| Compound | Space group | Case | Functional | Remark | Result |
|---|---|---|---|---|---|
| clean TiN(100) surface | - | trichloro(propyl)silane adsorbed, 1.16 nm² of surface per supercell | transition-state theory on rev-vdW-DF2//r2SCAN+rVV10 | not checked against measurements | activation energy for molecular desorption from the Arrhenius equation at 250 °C 1.52 eV; decadic logarithm of the molecular desorption rate constant in s⁻¹ at 150 °C 0.6; decadic logarithm of the molecular desorption rate constant in s⁻¹ at 250 °C 4.1; decadic logarithm of the molecular desorption rate constant in s⁻¹ at 350 °C 6.4; decadic logarithm of the molecular desorption rate constant in s⁻¹ at 450 °C 8.1 |
| am-In2O3 | - | O atom (bonded to 4 In at 2.09 to 2.18 Å), defect-free quenched configuration #4 | LAK on r2SCAN geometries | such values missed their lab check; a learned potential made the glass | ¹⁷O C_Q -2.09 MHz |
| wurtzite AlN | P63mc | interstitial N next to interstitial N, charge -2, atom: N with 4 Al at 1.81 to 2.15 Å, 2.4 Å from the defect | r2SCAN ΔSCF | such values missed their lab check | N 1s BE shift vs. pristine crystal -1.81 eV; initial-state term of ΔEB(N 1s) (defective minus perfect crystal) -1.67 eV; screening contribution to the N 1s binding-energy shift with respect to the pristine crystal -0.14 eV |
| isolated system of one neutral krypton atom and one neutral barium atom | - | lowest-lying state found, classical elastic scattering, repulsive part of the interaction, vs. relative kinetic energy | scalar-relativistic Hartree-Fock | not checked against measurements | cross section for momentum transfer at an energy of 100 eV 6.23 Å²; cross section for momentum transfer at an energy of 300 eV 3.64 Å²; cross section for momentum transfer at an energy of 1000 eV 1.89 Å²; cross section for momentum transfer at an energy of 3000 eV 0.987 Å² |
| intermetallic Pd3In | Pm-3m | (110)-oriented single crystal, current in the (110) plane at 90° to [001], completely diffuse boundary scattering at the surfaces | r2SCAN + a Boltzmann size-effect model | not checked against measurements; its bulk resistivity comes from a calculation that missed its lab check | resistivity at 295 K for a film thickness of 5 nm 22.8 μΩ·cm; resistivity at 295 K for a film thickness of 10 nm 16.3 μΩ·cm; resistivity at 295 K for a film thickness of 20 nm 13.0 μΩ·cm |
| amorphous indium gallium zinc oxide with an atomic ratio of In:Ga:Zn = 1:1:2 | - | nearest metal to an H on metal at an O vacancy holding one H (charge -1; with two electrons trapped on metals) | LAK ΔSCF on r2SCAN geometries | not checked against measurements; a learned potential made the glass; most sites may ionize in a larger cell; some sites include a lasting rearrangement of the glass; most sites are probably less stable than at charge +1 | dispersion (1 s.d.) of gallium 2p core-level shifts among the 5 such sites occupied by gallium 0.25 eV |
| Ba-doped antipolar orthorhombic Pbca HfO2 with 3.12% Ba on the cation sites and 1.56% charge-compensating O vacancies on the O sites | - | epitaxially strained to the (111) plane of the polar phase at +1% biaxial strain, in its own lowest-energy orientation, single Hf31BaO63 SQS | r2SCAN+rVV10 | not checked against measurements | minimum pseudocubic lattice parameter 5.034 Å; intermediate-length cell edge in the pseudocubic setting 5.097 Å; pseudocubic long-axis length 5.270 Å |
| CH2NH2* → CHNH2* + H* on the Sc/Si-terminated ScSi(010) surface (lattice constants c < a < b) | - | - | r2SCAN+rVV10//rev-vdW-DF2 | not checked against measurements | ΔE_rxn (species adsorbed separately) 0.77 eV |
| amorphous indium gallium zinc oxide with an atomic ratio of In:Ga:Zn = 2:1:1 | - | O atom (bonded to 1 In, 1 Ga and 1 Zn; 3.02 Å from the defect) at an O vacancy holding one H (charge +1; as H on metal; the missing O was bonded to 1 In, 1 Ga and 1 Zn; nearest metals Ga at 1.7 Å, Zn at 2.1 Å, In at 2.1 Å, In at 3.6 Å and In at 3.8 Å) | HSE06 on r2SCAN geometries | such values missed their lab check; a learned potential made the glass | ¹⁷O C_Q 6.15 MHz |
| amorphous SiO2 with an areal OH density of 4.1 groups/nm² | - | reaction O-H* + (O)2Al(OiPr)* → (O)3Al* + iPrOH (later ligand exchange; following O-H* + AlMe2(OiPr) → O-AlMe(OiPr)* + CH4 and then O-H* + O-AlMe(OiPr)* → (O)2Al(OiPr)* + CH4; the grafted Al is bonded to two O, one OH and one Si of the surface), slab model with a 1.45 nm² lateral cell | transition-state theory on ωB97M-V//r2SCAN+rVV10 | r2SCAN+rVV10 missed its lab check on barriers; one patch of a glass that a learned potential made; the products lie above the transition state | log10 of the rate constant in s⁻¹ at 100 °C 5.5; log10 of the rate constant in s⁻¹ at 200 °C 6.9; log10 of the rate constant in s⁻¹ at 300 °C 7.8; log10 of the rate constant in s⁻¹ at 400 °C 8.4 |
| gaseous MoO2Cl⁺ | - | singlet, cation of: chlorodioxomolybdenum | ωB97X-D3(BJ) | - | zero-point energy EZP 0.222 eV |
| aqueous-phase acidic hydrolysis of the silicon–nitrogen bond by H3O⁺ in silicon nitride modeled as the SiF3-N(SiH3)2 cluster | - | plus 3 explicit H2O, etchant conc. 1 M, proceeding associatively | PBE0-D3(BJ)/SMD//B3LYP-D4 | this method missed its lab check; the change with temperature is unreliable; ωB97M-V's Si-N barriers are far below those from measured etch rates | log₁₀(k_TST/s⁻¹) per bond (80 °C, [etchant] = 1 M) 1.1; log₁₀(k_TST/s⁻¹) per bond (160 °C, [etchant] = 1 M) 1.1 |
| Mg in place of Al at the 180° domain wall on (21-30) in wurtzite AlN | - | an IDB* with a kink every 2½ cells, whose step moves those kinks, at +2% biaxial strain across the polar axis, charge -1, one defect per 82 Å² of wall | PBEsol on r2SCAN+rVV10 geometries | not checked against measurements | activation energy for motion of an equal area of pristine domain wall 0.752 eV |
| α-aluminium oxide | R-3c | interstitial nitrogen atom (N_i), charge +2, spin 1/2, about C1 symmetry, nucleus: O with 4 Al at 1.87 to 1.93 Å, 2.28 Å from the atom with the most spin | DD-PBE0 on HSE06 geometries | a lower, rearranged state exists; the sign means little, as η is near 1 | nuclear quadrupole coupling constant of ¹⁷O -2.66 MHz |
| gaseous TiOCl⁻ | - | triplet, anion of: chlorooxotitanium | r2SCAN-D4//ωB97X-D3(BJ) | the singlet is spin-contaminated, so the true gap is probably about twice this | singlet–triplet splitting ΔEST (singlet minus triplet, no ZPE) 0.19 eV |
| Ru(0001) (clean surface) | - | inhibitor layer of butylamine (bound by BuNH2 → C4H10N* + ½ H2), 1.57 nm² of surface per supercell | optB88-vdW//r2SCAN+rVV10 | r2SCAN+rVV10 missed its lab check on layers' densities and losses | ΔE per molecule added, θ = 0 → 0.6 nm⁻² -1.18 eV; ΔE per molecule added, θ = 0.6 → 1.3 nm⁻² -1.02 eV; ΔE per molecule added, θ = 1.3 → 1.9 nm⁻² -0.86 eV; ΔE per molecule added, θ = 1.9 → 2.5 nm⁻² -0.78 eV; ΔE per molecule added, θ = 2.5 → 3.2 nm⁻² -0.13 eV |
| zincblende Al0.75Sc0.25N with 6.25% Zr and 2.08% charge-compensating vacancies on the cation sublattice | - | fully relaxed, single Al32Sc12Zr3N48 SQS | HSE06 on r2SCAN+rVV10 geometries | this method missed its lab check | theoretical band-gap energy (counting any defect levels) 2.7 eV |
| rutile TiO2 with 3 Ge for Ti in 8 formula units | - | one quasi-random cell, stress-free, space group C2/m, the ideal rutile cell's axes a ≤ b, single domain at 0 K and fixed strain | LDA | the same calculation in r2SCAN+rVV10 missed its lab check; undoped rutile TiO2 comes out much too soft | Tr(ε_static)/3 50.1; εa(0) 53.6; static dielectric constant along b 53.6; zero-frequency relative permittivity for E ∥ c 43.2 |
| clean Ir(111) slab | - | etch step O2(g) → O (on 1 Ir) + O (on 3 Ir) (O2 breaking its O-O bond), periodic surface cell, 1.02 nm² in area | RPBE//r2SCAN+rVV10 | not checked against measurements | Ea from the adsorbed state 0.19 eV; transition state energy with respect to the separated reactants -0.51 eV |
| cobalt (Co) | P63/mmc | free-standing 0.43 nm thick (10-10) film, 4 atomic layers, Co termination top and bottom, bulk-truncated d12 = 0.71 Å | RPBE on rescaled PBEsol geometries | - | largest local magnetic moment on any atom 1.85 μ_B; lowest signed atom-resolved magnetic moment (positive along the largest moment) 1.74 μ_B; sum of local magnetic moments per 4-atom cell 7.18 μ_B |
| silicon (Si) | Fd-3m | under uniaxial strain perpendicular to (100), in-plane lattice parameters fixed | r²SCAN | - | min. phonon freq. (27% tensile strain, small-supercell q-points, excl. Γ acoustic modes, imaginary if < 0) 3.69 THz |
| 4H-silicon carbide | - | scandium at the silicon position (Sc_Si), k configuration on the Si sublattice, M(q = 0) = 1 μ_B, M(q = -1) = 0 μ_B | DD-r2SCAN | - | mass-weighted structural difference ΔQ = (Σ mi ΔR_i²)^½ between charge states 0 and -1 1.09 amu^½ Å; largest single-atom relaxation between charge states 0 and -1 0.14 Å |
| oxygen vacancy near the a-Al2O3/a-SiO2 interface | - | site in the amorphous SiO2 film, 5.9 Å off interface 1, CN = 2 (Si) | HSE06 | one site in one model; one charge is only metastable; not converged with the cell's size; this method missed its lab check | ε(0/-1) − E_VBM, a-Al2O3 5.52 eV; trap depth below the conduction band of amorphous Al2O3, 0/-1 transition -0.09 eV; ε(0/-1) − E_VBM, a-SiO2 6.04 eV; trap depth below the conduction band of amorphous SiO2, 0/-1 transition 1.44 eV; ε(-1/-2) − E_VBM, a-Al2O3 6.08 eV; trap depth below the conduction band of amorphous Al2O3, -1/-2 transition -0.64 eV |
| aqueous conversion of [Zn(C3H10N2)(H2O)4]²⁺ (octahedral, singlet, ligand bound by 2 amine N) to [Zn(C3H10N2)(H2O)2]²⁺ (tetrahedral, singlet, ligand bound by 2 amine N) | - | balanced by liquid water; ligand, in any protonation state: 1,3-diaminopropane | ωB97M-V/SMD//B3LYP-D4 with no outer waters | not checked against measurements | standard Gibbs energy change (ΔG°, 25 °C) 6.3 kJ mol⁻¹ |